DFT results

With r2SCAN+rVV10, we obtain for a free-standing (210) slab of antipolar orthorhombic (Pbca) HfO2 with 8 cation layers (indexed with a = 10.0 Å, b = 5.2 Å, c = 5.0 Å, coverage of 6 H2O per 73 Å² on each surface) (remark: not checked against measurements; sensitive to the arrangement of H) an absolute electrostatic potential energy difference between the vacuum regions on either side of the slab of 0.00 eV and a change in ionization potential relative to the bare film (from the bulk VBM, averaged over both surfaces) of -0.01 eV. With PW6B95-D3(BJ)//ωB97X-D3(BJ), we obtain for the product complex of the gas-phase protolysis Ti(N(CH3)2)4 + (CH3)3CNH2 → Ti((CH3)3CNH)(N(CH3)2)3 + HN(CH3)2 (multiplicity = 1) (remark: not checked against measurements) a H(298 K) − ΣH(free reactants, 298 K) of -28.4 kJ mol⁻¹. With LAK on r2SCAN geometries, we obtain for a Ga atom (bonded to 5 O at 1.87 to 2.09 Å) in amorphous Ga2O3 (pristine, quenched model 5) (remark: such values missed their lab check; a learned potential made the glass) a ⁷¹Ga quadrupolar coupling constant C_Q of -14.1 MHz. Calculations on one Zn atom on a substrate-free 1T-PtS2 single layer with an isolated S vacancy in the upper atomic plane of S (adatom binding site reached from the lower side) with r2SCAN+rVV10 (remark: this method missed its lab check) yield a z (mid-plane of the sheet = 0) of -2.05 Å.